Task: estimate the r2SCAN+rVV10 result for the reaction MoOF3* + H2 → MoHOF2* + HF on disordered RuO2 layer on Ru(0001), with 3.8 OH per nm² (a model of ruthenium's native oxide), carrying the product of O-H* + MoOF4 → O-MoOF3* + HF (surface cell area 1.57 nm²) (remark: not checked against measurements; one patch of a glass that a learned potential made).
Answer: energy barrier with respect to the adsorbed state 1.56 eV, transition-state energy relative to the separated reactants 1.44 eV, ΔE_rxn (separated reactants → adsorbed products) 0.79 eV, E(separated products) − E(separated reactants) 1.16 eV and byproduct desorption energy, E_des 0.37 eV

Task: estimate the transition-state theory on optB88-vdW//r2SCAN+rVV10 result for MoCl5 adsorbed on a full inhibitor layer of 1,2-ethanedithiol (bound by ethanedithiol → C2H5S2* + ½ H2; 3.4 per nm²), less one molecule per cell, on bare (100) face of TiN (1.78 nm² slab cell, gas phase at 10 Pa) (remark: not checked against measurements; the reference layer relaxed to a lower form; with estimated vibrations).
Answer: log10(θ) at adsorption-desorption equilibrium for the intact molecule, 400 °C, reactions ignored 0.0

Q: What does transition-state theory on rev-vdW-DF2//r2SCAN+rVV10 give for the reaction HfCl4 → HfCl3* + Cl* at a full inhibitor layer of (3-aminopropyl)triethoxysilane (bound by APTES → SiC7H18NO2* + C2H5O*; 1.3 per nm²), less one molecule per cell, on clean tungsten (110) surface (1.48 nm² slab cell, gas phase at 10 Pa) (remark: not checked against measurements; the product can fall back, so it assumes a further step that takes 1 s; with estimated vibrations)?
A: The log10(net TOF / s⁻¹) at 150 °C, without competing reactions is -1.4, the log10(net TOF / s⁻¹) at 250 °C, without competing reactions is -1.1 and the log10(net TOF / s⁻¹) at 350 °C, without competing reactions is -0.8.

Q: What does transition-state theory on ωB97M-V//r2SCAN+rVV10 give for the reaction Ge-H* + B2H6 → Ge-B2H5* + H2 on Ge(100)-(2×1) with two H per dimer, one on each dimer atom (1.28 nm² slab cell, gas phase at 10 Pa) (remark: r2SCAN+rVV10 missed its lab check on sticking probabilities; a higher saddle may lie on the way; other bonds change too; the saddle may be that of another motion)?
A: The activation energy for reaction out of the adsorbed state from the Arrhenius equation at 250 °C is 1.44 eV, the log10 of the first-order rate constant for reaction of the adsorbed species, in s⁻¹, at 250 °C is -2.2, the decadic logarithm of the reverse reaction rate constant, k in s⁻¹, at 250 °C is -2.8 and the log10 of the probability of reaction per gas-surface collision at 250 °C is -15.0.

Q: What does optB88-vdW//r2SCAN+rVV10 give for (cyclopentadienyl)trimethoxohafnium adsorbed on a full inhibitor layer of acetic acid (bound by AcOH + OH* → C2H3O2* + H2O; 6.7 per nm²) on a-HfO₂ slab with 6.7 surface OH per nm² (surface cell area 1.19 nm²) (remark: not checked against measurements; one patch of a glass that a learned potential made)?
A: The molecular ΔE_ads (negative for binding) is -0.99 eV.

Task: estimate the RPBE//r2SCAN+rVV10 result for the reaction Al(iBu)3 → AlC8H18* + C4H8* + H* (in which further bonds part too; Al(iBu)3 = triisobutylaluminium) on clean copper (111) surface (surface cell area 1.48 nm²) (remark: r2SCAN+rVV10 missed its lab check on barriers; a lower path may exist).
Answer: energy barrier with respect to the adsorbed state 0.99 eV and transition-state energy relative to the separated reactants 2.02 eV

Task: estimate the r2SCAN+rVV10 result for tricarbonyl(cycloheptatriene)molybdenum adsorbed on OH-terminated wz-CoO(0001), 5.7 bridge-bonded OH per nm², a model for cobalt's native oxide (surface cell area 1.40 nm²) (remark: includes a rearrangement of the surface; the adsorbed molecule has a nearly broken bond).
Answer: nearest-neighbour distance from the molecule's Mo to surface O 2.20 Å, nearest-neighbour distance from the molecule's O to surface Co 2.07 Å, nearest-neighbour distance from the molecule's C to surface Co 2.21 Å, largest relative Mo–C bond length change (elongation) in the adsorbed molecule 88 % and net Bader charge of the adsorbed molecule -0.04 e

Task: estimate the transition-state theory on r2SCAN+rVV10 result for the reaction [C4H10O2Si]H* + Ru(EtCp)2 → [C4H10O2Si]Ru(EtCp)* + EtCpH (Ru(EtCp)2 = bis(ethylcyclopentadienyl)ruthenium) at a full inhibitor layer of butyltrihydroxysilane (bound by Si(nBu)(OH)3 + H* → SiC4H11O2* + H2O; 2.8 per nm²) on a-SiO₂ slab with 4.1 surface OH per nm² (1.45 nm² slab cell, gas phase at 10 Pa) (remark: not checked against measurements; one patch of a glass that a learned potential made; the slab has a lower form; with estimated vibrations).
Answer: log10 k in s⁻¹ for the product desorption step at 250 °C 6.4 and log10 of the probability of reaction per gas-surface collision at 250 °C -18.9